DFT results

When an isolated Mo adatom on Cu(111) with 25% Ru in the top layer is calculated with r2SCAN+rVV10 (remark: this method missed its lab check on metal adatoms; the adatom is metastable, as it's lower once it enters or rearranges the surface; the slab's magnetism may be an artefact; the added element's arrangement is assumed), the E$_{ad}$, free-atom reference (negative for exothermic adsorption) is -3.685 eV.